r2SCAN molecular dynamics gives one impact of a neutral 25 eV Ar atom on p(2×2) asymmetric-dimer model of clean Si(100) (polar angle 55° from the surface normal, flight line 0.80 Å from Si at the top and 1.31 Å from Si 1.4 Å down from the top, slab temperature 0 K, depth = distance below the highest host atom, negative if above) (remark: one trajectory, not a mean) a kinetic energy of the slab (at 43.6 fs) of 12.67 eV, a kinetic energy of the slab (at 72.8 fs) of 7.84 eV, a kinetic energy of the slab (at 102.1 fs) of 4.42 eV, a kinetic energy of the slab (at 131 fs) of 2.85 eV, a kinetic energy of the slab (at 160.1 fs) of 4.46 eV and a kinetic energy of the slab (at 201.3 fs) of 5.42 eV. rev-vdW-DF2 predicts that gaseous Rh(C6H8)(C5H4Me) (C6H8 has SMILES C1=CCCC=C1) (from the P21/c crystal, 4 f.u. per primitive cell, hypothetical, assumed isostructural with the Ir analogue) has a lowest harmonic wavenumber of 26 cm-1.